Simulation summary

When the $\mathrm{Cd_{Ta}}$ defect in rock salt TaC (Fm-3m, #225) (site fraction 1/27) is calculated with hybrid DFT (HSE06), the density of electronic states g(E) within roughly 0.4 eV on either side of the Fermi level is 0.225 states/eV per atom. We ran hybrid DFT (HSE06) on the $\mathrm{Li_{Ta}}$ defect in tetragonal MoTaN (P4/nmm, #129) (site fraction 1/8) and found that its density of electronic states g(E) within roughly 0.4 eV on either side of the Fermi level is 0.241 states/eV per atom. We ran GAM on tetragonal In$_{2}$AgAu$_{6}$ (P4$_{2}$/mnm, #136) and found that its density of electronic states g(E) within roughly 0.4 eV on either side of the Fermi level is 0.255 states/eV per atom. We ran DFT-LDA on HfFe4Al8 (I4/mmm) and found that its density of electronic states g(E) within roughly 0.4 eV on either side of the Fermi level is 0.592 states/eV per atom, its spin polarization near the Fermi level is -14.03 % and its largest local spin magnetic moment μ$_{spin}$ is 1.192 Bohr magnetons. We ran DFT (r2SCAN) on Sb substituting for Nb in Ba3Nb2S7 (I4/mmm) (1 in 4) and found that its density of electronic states g(E) within roughly 0.4 eV on either side of the Fermi level is 0.310 states/eV per atom. When triclinic Mo$_{4}$Sc$_{4}$B$_{5}$C (P1, #1) is calculated with hybrid DFT (HSE06), the density of electronic states g(E) within roughly 0.4 eV on either side of the Fermi level is 0.339 states/eV per atom and the enthalpy of mixing ΔH$_{mix}$ from the C2/m end members Sc$_{2}$Mo$_{2}$C$_{3}$ and Sc$_{2}$Mo$_{2}$B$_{3}$ is 14.2 meV/atom. When the $\mathrm{Lu_{Y}}$ defect in trigonal ZnRh$_{2}$Y$_{3}$Mg$_{3}$ (P31m, #157) (site fraction 1/9) is calculated with HISS, the density of electronic states g(E) within roughly 0.4 eV on either side of the Fermi level is 0.509 states/eV per atom. We ran r2SCAN+D3(BJ) on trigonal ordered Hf$_{0.5}$Ti$_{0.5}$S$_{0.25}$Se$_{1.75}$ (P3m1, #156) and found that its density of electronic states g(E) within roughly 0.4 eV on either side of the Fermi level is 0.188 states/eV per atom. We ran BEEF-vdW on TaNb3Co8Ga4 (Pm-3m) and found that its density of electronic states g(E) within roughly 0.4 eV on either side of the Fermi level is 0.416 states/eV per atom, its spin polarization near the Fermi level is 28.17 % and its largest local spin magnetic moment μ$_{spin}$ is 1.008 Bohr magnetons. We ran optB88-vdW on the $\mathrm{Ir_{Co}}$ defect (site 2 of 2) in tetragonal Al$_{4}$CuNiCo$_{2}$ (P4mm, #99) (site fraction 1/8) and found that its density of electronic states g(E) within roughly 0.4 eV on either side of the Fermi level is 0.384 states/eV per atom, its net spin magnetic moment per cell is 0.002 Bohr magnetons and its largest local spin magnetic moment μ$_{spin}$ is 0.003 Bohr magnetons. We ran r2SCAN+rVV10 on the $\mathrm{Nb_{Ti}}$ defect in monoclinic Ni$_{2}$TiTe$_{3}$ (P2$_{1}$/m, #11) (site fraction 1/4) and found that its density of electronic states g(E) within roughly 0.4 eV on either side of the Fermi level is 0.735 states/eV per atom. We ran DFT (r2SCAN) on tetragonal Ga$_{4}$ZnLiCo$_{6}$ (I4/mmm, #139) and found that its density of electronic states g(E) within roughly 0.4 eV on either side of the Fermi level is 0.645 states/eV per atom, its Voigt–Reuss–Hill shear modulus is 98.33 GPa, its isotropic Young's modulus in the Voigt–Reuss–Hill (VRH) scheme is 248.2 GPa, its enthalpy of mixing ΔH$_{mix}$ from the P4/mmm end members Co$_{3}$ZnGa$_{2}$ and Co$_{3}$LiGa$_{2}$ is -3.357 meV/atom, its Hill-averaged Poisson ratio is 0.262 and its longitudinal acoustic velocity (polycrystalline average) is 5.951 km s⁻¹. When orthorhombic Co$_{2}$MoTi$_{3}$Si$_{3}$ (Amm2, #38) is calculated with HSE12s, the density of electronic states g(E) within roughly 0.4 eV on either side of the Fermi level is 0.340 states/eV per atom. When monoclinic NiAl$_{8}$Fe$_{3}$Zr$_{6}$ (C2, #5) (pair in the close arrangement) is calculated with hybrid DFT (HSE06) (remark: not the ground state), the density of electronic states g(E) within roughly 0.4 eV on either side of the Fermi level is 0.493 states/eV per atom, the spin polarization near the Fermi level is 18.25 %, the net spin magnetic moment per cell is 10.3 Bohr magnetons and the largest local spin magnetic moment μ$_{spin}$ is 3.154 Bohr magnetons. We ran BEEF-vdW on monoclinic In$_{5}$CuPd$_{6}$ (C2/m, #12) and found that its density of electronic states g(E) within roughly 0.4 eV on either side of the Fermi level is 0.374 states/eV per atom. We ran TM on a neutral Ag vacancy (16-fold site) in Pd7Ag6 (R-3m) (52-atom cell) and found that its density of electronic states g(E) within roughly 0.4 eV on either side of the Fermi level is 0.614 states/eV per atom. We ran hybrid DFT (HSE06) on monoclinic TiSc$_{5}$As$_{6}$ (C2/m, #12) and found that its density of electronic states g(E) within roughly 0.4 eV on either side of the Fermi level is 0.228 states/eV per atom. We ran hybrid DFT (HSE06) on the neutral $\mathrm{Cu_{i}}$ defect in rhombohedral SnAu$_{2}$Sb$_{2}$ (R-3m, #166) (calculated in a cell of 35 atoms) and found that its density of electronic states g(E) within roughly 0.4 eV on either side of the Fermi level is 0.412 states/eV per atom. When the $\mathrm{B_{N}}$ defect (next to 3 Ti and 3 Zr) in rhombohedral ordered Zr$_{0.5}$Ti$_{0.5}$VN$_{2}$ (R-3m, #166) (4.17% B substitution) is calculated with DFT (r2SCAN) (remark: doubtful: the cells may differ in a second way, such as a distortion that only some of them made, so their differences needn't come from the stated change), the density of electronic states g(E) within roughly 0.4 eV on either side of the Fermi level is 0.541 states/eV per atom. We ran mBEEF on the $\mathrm{Ta_{Sc}}$ defect in tetragonal Cu$_{4}$Ni$_{2}$Sc (I4/mmm, #139) (site fraction 1/4) and found that its density of electronic states g(E) within roughly 0.4 eV on either side of the Fermi level is 0.655 states/eV per atom. When the $\mathrm{Zr_{Hf}}$ defect in trigonal Ta$_{5}$HfC$_{6}$ (P-3m1, #164) (site fraction 1/4) is calculated with r2SCAN+SOC, the density of electronic states g(E) within roughly 0.4 eV on either side of the Fermi level is 0.289 states/eV per atom. We ran DFT (r2SCAN) on the neutral $\mathrm{V_{Zn}}$ defect (site 2 of 3) in tetragonal Zn$_{4}$PdPt$_{3}$Ba$_{2}$ (P-4m2, #115) (calculated in a cell of 30 atoms) and found that its density of electronic states g(E) within roughly 0.4 eV on either side of the Fermi level is 0.293 states/eV per atom. When the neutral $\mathrm{V_{In}}$ defect in hexagonal BiInSc$_{4}$N$_{2}$ (P-6m2, #187) (calculated in a cell of 32 atoms) is calculated with r2SCAN+SOC, the density of electronic states g(E) within roughly 0.4 eV on either side of the Fermi level is 0.509 states/eV per atom. We ran DFT (PBEsol) on the neutral $\mathrm{V_{Hf}}$ defect in tetragonal Al$_{3}$Ir$_{4}$Hf (P4/mmm, #123) (calculated in a cell of 32 atoms) and found that its density of electronic states g(E) within roughly 0.4 eV on either side of the Fermi level is 0.290 states/eV per atom.